Simulation summary

CdHfN<sub>2</sub> (space group No. 166) (-1.6% isotropic strain within the (0001) plane) was studied in PBEsol, where its E<sub>strain</sub> equals 8.932 meV per atom and its mean in-plane stress σ<sub>∥</sub> (positive = tensile) equals -7.316 GPa.
Within r2SCAN, AlGaO<sub>2</sub>S<sub>2</sub>Zn (space group No. 5) (-1% isotropic strain within the (001) plane) is found to have a calculated direct gap E<sub>g</sub>,dir of 2.182 eV.
Cu<sub>4</sub>S<sub>3</sub>Se<sub>3</sub>Zr<sub>2</sub> (space group No. 8) was studied in r2SCAN+D3(BJ), where its electron band mass equals 0.66 m0.
Within PET-OMat-S (machine-learned potential), AuPdPtSn<sub>2</sub> (space group No. 156) (lattice fixed to that of PdAuNiSn<sub>2</sub>) is found to have a lowest ω<sub>opt</sub>(Γ) (< 0 if imaginary) of 57.33 cm^-1.
Ag<sub>2</sub>GaInO<sub>4</sub> (space group No. 187) was studied in PBEsol (remark: doubtful), where its hole effective mass (harmonic mean over directions) equals 1.267 m0.
Mg<sub>3</sub>O<sub>8</sub>Si<sub>2</sub>Zn (space group No. 164) was studied in PBEsol, where its directionally averaged long-wavelength refractive index equals 1.772 and its double refraction (n<sub>e</sub> − n<sub>o</sub>) equals -0.030.
Within r2SCAN, AlMgPt<sub>6</sub> (space group No. 225) (remark: without LO-TO splitting) is found to have a highest-frequency Γ mode without LO–TO splitting of 284 cm^-1.
GeMoSi<sub>5</sub>Ti<sub>2</sub> (space group No. 5) was studied in OFR2, where its atomic volume equals 13.9 A^3/atom.
Cs<sub>2</sub>HISe (space group No. 11) was studied in PBEsol (remark: doubtful), where its hole effective mass (harmonic mean over directions) equals 1.475 m0.
Within SCAN+rVV10, CdS<sub>2</sub>SeZn<sub>2</sub> (space group No. 44) is found to have an atomic volume of 22.0 A^3/atom.
tiemannite (mercury selenide) was studied in PBEsol, where its lattice parameter along the a axis equals 6.133 Å, its density ρ equals 8.048 g/cc, its mean NN distance equals 2.656 Å and its Se–neighbour distance averaged over the 4 closest atoms equals 2.656 Å. In the lab, it shows a = 6.082 Å (zincblende) and a density of 8.26 g/cm³ (298 K).
Mo<sub>3</sub>Nb<sub>2</sub>Ta (space group No. 99) was studied in PBEsol, where its stiffness matrix element C33 equals 381.4 GPa, its stiffness matrix element C44 equals 75.91 GPa, its Drude plasma energy ħω_p averaged over directions equals 7.192 eV, its ab-plane unscreened plasma frequency equals 7.629 eV, its ħω_p,c equals 6.227 eV and its direction-averaged resistivity scaling figure of merit (ρ<sub>0λ</sub>) equals 7.695 10⁻¹⁶ Ω m².
Sr2Ta2O7 (space group Cmcm) (at 15 GPa) was studied in PBEsol, where its lowest ω<sub>opt</sub>(Γ) (< 0 if imaginary) equals -111.8 cm^-1, its average ε<sub>∞</sub> equals 4.673 and its directionally averaged long-wavelength refractive index equals 2.162.
Within PBEsol, SnTiZn<sub>2</sub> (space group No. 123) is found to have a room-temperature resistivity of 9.4 μΩ cm.
Within PBEsol, I<sub>4</sub>Na<sub>2</sub>Pb (space group No. 65) (+2.4% isotropic strain within the (001) plane) is found to have a lowest ω<sub>opt</sub>(Γ) (< 0 if imaginary) of 30.57 cm^-1, an average ε<sub>∞</sub> of 4.257 and a directionally averaged long-wavelength refractive index of 2.063.
Within r2SCAN, HTeY (space group No. 187) (-2.4% uniaxial strain parallel to [0001]) is found to have a mean strain normal to the load axis of 0.538 %.